[rev-vdW-DF2//r2SCAN+rVV10] AlMe2Cl adsorbed on Ge(100)-(2×1), with one SH and one H on each dimer, and every SH on the same side of the row, molecular adsorption, coverage 0.78 nm⁻² (remark: not checked against measurements; counts from the monomer, though the vapour can be largely dimers): adsorption energy E_ads (negative = exothermic) = -0.93 eV
[RPBE on r2SCAN+rVV10 geometries] Na adatom on porous free-standing graphene lacking one six-atom ring, the 6 dangling-bond edge atoms each capped by one F (remark: not checked against measurements; leaving the opening costs more): permeation barrier across the sheet, referenced to the landing site = 0.38 eV
[r²SCAN] As substituting for Si at the Σ7 (321)[-111] symmetric tilt grain boundary in diamond-cubic Si, q = 0, 1 solute atom per 1.66 nm² (remark: not checked against measurements; a carrier is delocalized, so it depends on the cell's size): energy change on moving the solute from a substitutional site in bulk Si to the most stable segregation site = -0.46 eV
[r²SCAN] low-density a-InGaZnO₄ model with ρ = 5.24 g·cm⁻³, O atom (bonded to 1 In, 1 Ga and 1 Zn; 3.79 Å from the defect) at interstitial H (charge -1; as H on metal; nearest metals In at 1.8 Å, In at 2.9 Å, Zn at 3.3 Å, In at 3.4 Å and Zn at 3.5 Å) (remark: not checked against measurements; a learned potential made the glass; usually not the lowest form at this charge; without the cell's charged background, about 0.2 eV higher per unit of positive charge; with the core hole its sign may differ): O 1s binding energy shift in the initial-state approximation, relative to the O mean in the pristine film = 0.10 eV, O 1s binding energy shift in the initial-state approximation, relative to the same atom without the defect = 0.01 eV
[GGA-PBEsol] wurtzite AlN with Be on 4.17% of the cation sites and Hf on 4.17% of the cation sites, stress-free, one quasi-random Al44Be2Hf2N48 cell (remark: the same calculation in r2SCAN+rVV10 missed its lab check): k_t² = 8.9 %
[r2SCAN+rVV10] uncovered (0001) face of ruthenium, gain peak (mostly the rock of CH3 bonded to N; the higher in wavenumber of 2 such) in the infrared difference spectrum (after less before, reacting groups only, field normal to the surface, 20 cm-1 line width) of the step Hf(NMe2)4 → Hf(NMe2)3* + NMe2*, 1.0 nm² supercell (remark: such values missed their lab check in r2SCAN+rVV10; the product may have lower forms): harmonic vibrational frequency = 1269 cm^-1
[harmonic transition-state theory on optB88-vdW//rev-vdW-DF2] the reaction CH3C* → CH2C* + H* on Co/Si-terminated CoSi(100) (remark: the same calculation in rev-vdW-DF2 missed its lab check on barriers): 200 °C forward rate constant, log10(k/s⁻¹) = 5.4, 300 °C forward rate constant, log10(k/s⁻¹) = 6.6, 400 °C forward rate constant, log10(k/s⁻¹) = 7.5, log10(k_rev/s⁻¹) at 300 °C, per site at unit coverages = 9.7
[PBE0-D3(BJ)//ωB97X-D3(BJ)] the gas-phase dissociation SnMeCl3 → SnCl3 + CH3 (remark: not checked against measurements): BDE(0 K) = 2.80 eV
[DD-PBE0 on r2SCAN geometries] interstitial Mo in amorphous SiBCN containing 8% H, averaged over cells with only the lowest-energy site of each counted (remark: not checked against measurements; the glass is a bond-switching model; the guest binds to a flaw of the glass in some cells; this method may prefer other sites): (0/1+) charge transition level above the VBM = 1.75 eV
[RPBE ΔSCF on r2SCAN+rVV10 geometries] pristine (001) facet of C54-type TiSi₂, C atom (bonded to H and 2 C, and to Ti of the surface; one of 4 alike) of intact adsorbed CoCp2, surface coverage 0.64 nm⁻² (remark: not checked against measurements; the thin slab distorts; the surface is metastable, as it has a lower form; partly dissociated, with a bond stretched by over 18%): C 1s chemical shift from carbon bonded to 4 H in the free CH₄ molecule, vacuum-referenced by adding the adsorbate-free surface's work function = -2.84 eV
[HISS] wurtzite GaN (P63mc), interstitial Rh, net spin 0 μB at charge +3 and 1 μB at charge +2 (remark: this method missed its lab check): (2+/3+) charge transition level above the VBM = 1.17 eV, (2+/3+) charge transition level below the CBM = 2.89 eV
[ωB97X-D3(BJ)] gaseous Ta(NtBu)Cl⁻, doublet, anion of: (tert-butylimido)chlorotantalum: r(Ta-N) = 1.793 Å, r(Ta-Cl) = 2.440 Å, Cl–Ta–N valence angle = 176 deg
[rev-vdW-DF2] clean Cu(100) single-crystal surface, ordered monolayer of the amine C8H19N (R-NH2 → RNH2*, R = octyl), grafting density 3.94 molecules/nm², 1 per simulation cell (remark: this kind of calculation missed its lab check): film thickness from the topmost atom of the uncoated substrate to the topmost atom of the monolayer, ignoring hydrogen = 8.8 Å
[scalar-relativistic r2SCAN] Cl + Tl system (two neutral atoms in free space), energetically lowest electronic state obtained: relative energy E_rel of the second-lowest vs. the lowest electronic configuration found at 0.3 Å = 0.89 eV, relative energy E_rel of the second-lowest vs. the lowest electronic configuration found at 0.35 Å = 0.09 eV, relative energy E_rel of the second-lowest vs. the lowest electronic configuration found at 0.4 Å = 0.57 eV, relative energy E_rel of the second-lowest vs. the lowest electronic configuration found at 0.45 Å = 0.93 eV, relative energy E_rel of the second-lowest vs. the lowest electronic configuration found at 0.5 Å = 0.04 eV, relative energy E_rel of the second-lowest vs. the lowest electronic configuration found at 0.6 Å = 0.42 eV
[optB88-vdW//rev-vdW-DF2] adsorbed CH₃N(CH₂)CH₃ on Pt(111) (remark: the same calculation in rev-vdW-DF2 missed its lab check): formation energy w.r.t. CH₄(g) + NH₃(g) + H₂(g) = 1.47 eV
[r2SCAN-D4/SMD//B3LYP-D4] the aqueous cleavage of the B-N bond of B(OH)2-NHB(NH2)2 (a cluster model of boron nitride) by acid hydrolysis with H3O⁺, 3 further explicit waters, etchant at 1 mol/L, associative path (remark: this method missed its lab check; the change with temperature is unreliable): log10 of the Eyring rate constant per bond (s⁻¹) at 80 °C and 1 M etchant = 6.0, log10 of the Eyring rate constant per bond (s⁻¹) at 160 °C and 1 M etchant = 5.7
[r2SCAN+rVV10] single-silanol-terminated (101) surface of α-cristobalite SiO₂ with a hydroxyl density of 4.9 nm⁻², etch step (*O)Si(OH)3 + H2O(g) → *OH + Si(OH)4(g) (H2O breaking the last Si-O back bond; once the site has reacted with 2 H2O), 1.63 nm² supercell: ZPE correction to the activation energy from the adsorbed state = -0.06 eV, transition-state ZPVE relative to that of the separated reactants = 0.06 eV, ZPE correction to E_ads (before reaction) = 0.13 eV, ZPE(separated products) − ZPE(separated reactants) = -0.02 eV
[CCSD(T)//PBE0-D3(BJ)] the gas-phase reaction PH2Br → PH2 + Br: bond dissociation energy at 298 K (as an enthalpy) = 262.1 kJ/mol
[r²SCAN] As substitution for Si at the Σ11 (113)[11̄0] symmetric tilt GB in fluorite CoSi₂, area per solute atom of 0.94 nm² (remark: not checked against measurements): segregation energy at the most stable site, relative to a substitutional site in bulk CoSi₂ (negative = favorable segregation) = -0.14 eV
[a collision-limit estimate on r2SCAN-D4//PBE0-D3(BJ)] gas-phase reaction Ag(acac) → Ag + acac, acac: acetylacetonato (remark: not checked against measurements): log₁₀ of the upper-bound high-pressure-limit rate coefficient in s⁻¹ at 200 °C = -8.1, log₁₀ of the upper-bound high-pressure-limit rate coefficient in s⁻¹ at 300 °C = -3.7, log₁₀ of the upper-bound high-pressure-limit rate coefficient in s⁻¹ at 400 °C = -0.6
[HSE06 on r2SCAN geometries] amorphous In-Ga-Zn oxide (In:Ga:Zn = 3:2:1), O atom (bonded to 1 In, 2 Ga and 1 Zn; 2.74 Å from the defect) at an O vacancy holding two H (charge 0; as two H on metals; the missing O was bonded to 2 In, 1 Ga and 1 Zn; nearest metals Zn at 1.9 Å, Ga at 2.1 Å, In at 2.5 Å, In at 3.1 Å and In at 3.6 Å) (remark: such values missed their lab check; a learned potential made the glass): NQCC C_Q for ¹⁷O = 1.60 MHz
[rev-vdW-DF2] atomic N adlayer on Si-terminated tetragonal WSi₂(112), 1.24 nm² surface supercell: work function at an adsorbate density of 0.8 nm⁻² = 4.65 eV, average QTAIM (Bader) charge per adsorbate at 0.8 nm⁻² = -1.97 e, work function at an adsorbate density of 2.4 nm⁻² = 4.68 eV, average QTAIM (Bader) charge per adsorbate at 2.4 nm⁻² = -1.99 e
[PBEsol on HSE06 geometries] zinc-blende InP, P interstitial, charge +2, spin 1/2, about C3v symmetry, nucleus: In with 4 P at 2.54 to 2.63 Å, 3.42 Å from the atom with the most spin, mean of 3 alike (remark: this charge is never the stable one): integrated spin magnetization in the atom's Voronoi volume = 0.020 electrons
[HSE] θ-Al₂O₃ (No. 12), aluminum–oxygen divacancy, charge +1, spin 1, on the Al site with 4 O at a mean 1.77 Å and the O site with 3 Al at a mean 1.83 Å, about C1 symmetry, nucleus: O with 3 Al at 1.79 to 1.94 Å, 4.8 Å from the atom with the most spin: ¹⁷O A_iso = -25.0 MHz, anisotropic ¹⁷O hyperfine coupling constant b (A∥ = a + 2b) = -39.1 MHz, electric quadrupole interaction constant eQV_zz/h of O-17 = -6.66 MHz, electric field gradient asymmetry parameter = 0.44, integrated spin magnetization in the atom's Voronoi volume = 0.477 electrons, atomic s spin population ρ_s (PAW sphere) = 0.010 electrons
[ωB97X-D3(BJ)] gaseous Mo(PF3)4⁺, doublet, cation of: tetrakis(trifluorophosphine)molybdenum: ZPVE = 1.203 eV
[transition-state theory on optB88-vdW//r2SCAN+rVV10] amorphous-like RuO₂ layer on Ru(0001) with 3.8 surface OH per nm² (modelling Ru's native oxide), reaction [C2H3O2]* + HfCl4 → Cl* + [C2H3O2]HfCl3* at a full inhibitor layer of acetic acid (bound by AcOH + OH* → C2H3O2* + H2O; 3.8 per nm²), 1.57 nm² slab cell, gas phase at 10 Pa (remark: not checked against measurements; from a constrained structure, not a true saddle; its electronic state is in doubt; one patch of a glass that a learned potential made; other bonds change too; the product can fall back, so it assumes a further step that takes 1 s; with estimated vibrations): log10(net TOF / s⁻¹) at 150 °C, without competing reactions = -21.2, log10(net TOF / s⁻¹) at 250 °C, without competing reactions = -17.2, log10(net TOF / s⁻¹) at 350 °C, without competing reactions = -14.8
[r2SCAN+rVV10] amorphous-phase Si₃N₄, reaction Si-N + HCl → Si-Cl + H-N of one molecule with one Si-N bond, local geometry of one bond selected for a low transition state: length 1.74 Å, Si–N–Si angles involving it 91° and 124°, 4 N nearest neighbours at the attacked Si, 3 Si at the leaving N (remark: a learned potential made the glass; the molecule falls apart with no barrier; the attacked bond doesn't fully break): ZPE correction to the reaction energy (from the gas-phase molecule and pristine glass) = 0.19 eV
[optB88-vdW//rev-vdW-DF2] adsorbed Al(Me-amd)I2 on Al₃Sc(111) with Al/Sc termination, Me-amd: N,N'-dimethylacetamidinate (remark: the same calculation in rev-vdW-DF2 missed its lab check; an adsorbate has partly split; some starts fell apart, so it may be short-lived): E_ads (negative if bound) = -2.13 eV, formation energy relative to Al(s), CH₄(g), NH₃(g), HI(g) and H₂(g) = -1.26 eV
[r²SCAN] monoclinic β-Ga₂O₃ (C2/m) with 2.5% of the Ga atoms replaced by Sn (9.5×10²⁰ cm⁻³), periodically repeated neutral dopants, site with 6 O neighbors, r2SCAN lattice constants of the pristine host, no SOC (remark: not checked against measurements): root-mean-square matrix element for electron scattering by dopants, multiplied by the cell volume, at wavevector transfer 0.67 Å⁻¹ and 1.19 eV from the band edge = 81 eV Å³
[r2SCAN + harmonic transition-state theory] three-coordinated Si dangling-bond site (all three neighbours O) near the interface of SiO₂ on a Si(001) substrate, interface model 3, 3.6 Å into the amorphous SiO2 from interface 2, total charge +1, reaction: Si-H + H on an anion → bare Si + H2 (remark: one path at one site in one model; only H's modes are counted; no tunnelling; the same calculation in HSE06 missed its lab check): forward-rate isotope ratio, H over D, at T = 125 °C = 4.1, forward-rate isotope ratio, H over D, at T = 400 °C = 2.5, k_r,H/k_r,D at 125 °C = 1.7, k_r,H/k_r,D at 400 °C = 1.8
[ωB97M-V//ωB97X-D3(BJ)] the gas-phase dissociation W(CO)3(NH3) → W(CO)2(NH3) + CO (remark: not checked against measurements; far from the other functionals): BDE(0 K) = 2.70 eV
[PBE0-D3(BJ)//ωB97X-D3(BJ)] the gas-phase ion-pair formation e⁻ + Me2C=CH2 → CH3CCH2⁺ + CH3⁻ + e⁻, parent molecule: isobutene (remark: not checked against measurements): 0 K thermochemical threshold energy = 11.69 eV